[DFT (r2SCAN)] Ru7ZnSi8 [I4/mmm, tetragonal], close dopant pair: shortest distance between the two Zn atoms = 2.908 Å
[DFT (r2SCAN)] Ga5ZnCu9Y3 [C2/m, monoclinic], close dopant pair: shortest distance between the two Zn atoms = 2.997 Å
[DFT (r2SCAN)] Zn2Si33C35 [P1], middle pair: shortest distance between the two Zn atoms = 4.356 Å
[DFT (r2SCAN)] Cu22Zn2Zr3Mg9 [Cm, monoclinic], close dopant pair: shortest distance between the two Zn atoms = 2.542 Å